near-interfacial V_O in an amorphous HfO2/InGa3Zn2O8 bilayer, both layers amorphous, at a depth of 0.2 Å in amorphous HfO2 from interface 1 / HSE06 (remark: one site in one model; shallow levels aren't counted; includes a wider rearrangement of the stack; a lower structure may be missing) / stable charge across the gap of amorphous InGa3Zn2O8 2 e